Calculated properties

Compound & Space group & Functional & Result \\
\hline
ScGe2SbTe5 & P3m1 & DFT (LDA) & volume 28.0 Å³/atom \\
cubic ThLa & Pm$\bar{3}$m, cubic & DFT-r2SCAN & lattice constant a 4.090 Å; density 9.002 g/cm³; mean distance to the nearest neighbour 3.542 Å \\